Simulation summary

ZrRhGa (Amm2) by HSE → computed band gap 0.00 eV